Simulation summary

We ran DFT (PBEsol) on LiBiO₃ (R3̄, no. 148) (remark: without LO-TO splitting) and found that its highest optical phonon frequency at Γ is 540 1/cm.